Crystal; Space group; System; Functional; Result
In2Al2PAs3; Cm; -; PET-OMat-S+D3(BJ) (machine-learned potential); energy of formation -0.27 eV/atom
AgCuGa3La; P-6m2, #187; -; DFT-PBEsol; volume 18.1 Å³/atom
B19 MoPt; -; applied [010]–[001] shear of +3.6%; DFT-PBEsol; lowest optical phonon at the zone centre (negative if imaginary) 93.08 cm⁻¹
Si11Sn; P-4m2, #115; -; DFT-PBEsol; "lowest optical phonon at the zone centre (negative if imaginary) 64.29 cm⁻¹; mean lattice thermal conductivity at 300 K 37.55 W/(m K); lattice thermal conductivity across the c axis at 300 K 46.90 W/(m K); lattice thermal conductivity along the c axis at 300 K 18.84 W/(m K); mean lattice thermal conductivity at 300 K with a single isotope of each element 39.95 W/(m K)"